DFT results

We ran PBEsol (partly with r2SCAN force constants) + T-matrix and Boltzmann transport on a Ge atom occupying a C lattice site (Ge_C) in 4H-SiC (4H, hexagonal C site, charge state +1, 1 unpaired electron, defect concentration 1×10²⁰ cm⁻³, free-carrier scattering neglected) (remark: the same calculation in r2SCAN missed its lab check on dopants that give free carriers; leaves out scattering by the defect's spin or reorientation; rough, as its electronic state depends on the k-points; sensitive to a small gap between the defect's levels) and found that its mean phonon-defect scattering rate from the mass change alone (2 THz) is 0.45 ns⁻¹, its mean phonon-defect scattering rate from the mass change alone (3 THz) is 2.9 ns⁻¹, its mean phonon-defect scattering rate from the mass change alone (4 THz) is 14 ns⁻¹, its mean phonon-defect scattering rate from the mass change alone (6 THz) is 220 ns⁻¹, its mean phonon-defect scattering rate from the mass change alone (8 THz) is 88 ns⁻¹ and its mean phonon-defect scattering rate from the mass change alone (12 THz) is 65 ns⁻¹.